* Si2N2O, Cu migration by the interstitial mechanism, orthorhombic, charge 0, unpaired electrons: 1: CCSD(T) embedded in RPA+ (remark: The program warned of lost_moment; The program warned of embedding_orbital_count_uncertain and lost_moment; this method missed its lab check) migration energy along the [0 0 1] direction 0.31 eV
* cubic Y2O3 (Ia-3), Si on Y's site next to interstitial O: HSE06 hybrid DFT (remark: the host may rearrange around Si_Y–O_i(0)) metastable ε(1+/0) − E_v 2.26 eV, metastable E_c − ε(1+/0) 3.40 eV, metastable ε(0/1-) − E_v 1.32 eV, metastable E_c − ε(0/1-) 4.33 eV
* orthorhombic BaZn₂As₂, Zn self-interstitial, in the growth that favours it most: r²SCAN with HSE06 band edges (remark: further charges may be stable) E_f(q = +2, E_F = E_VBM) 1.21 eV, E_f(q = +1, E_F = E_VBM) 1.68 eV
* ordered Mg₀.₅Zn₀.₅O (R3̄m, rhombohedral), Mg-site vacancy: r²SCAN with HSE06 band edges number of unpaired electrons per defect of charge -1 1, number of unpaired electrons per defect of charge -2 0.00
* NiAs-type ScTe, isolated Si impurity: r²SCAN+rVV10 (remark: it replaces Te) ΔH_sol at saturation 0.10 eV, ΔV -6.0 Å³ per solute atom
* Cd₂(SO₄)(OH)₂ (C2/c, monoclinic), N replacing O, site 8f at 0.11 0.42 0.41, in the growth that favours it most: r²SCAN with HSE06 band edges formation energy ΔE_f with the Fermi level at the center of the bandgap 3.57 eV
* (0001) rhombohedral Fe₂(SO₄)₃ surface, outermost layer Fe, subsurface 3 O: r²SCAN+U surface energy per unit area 0.86 J m-2
* ordered Hf₀.₅Zr₀.₅O₂ (Pc, monoclinic), pair made of an O self-interstitial and an O self-interstitial, an ordered alloy: HSE06 hybrid DFT (remark: O_i–O_i(-4) may not be converged; shallow levels aren't counted) min. stable charge state -4 e